Calculated properties

PET-OMAD-S (machine-learned potential) gives Pt3Rh (Pm-3m) (at 4 GPa) a volume of 14.4 Å³ per atom.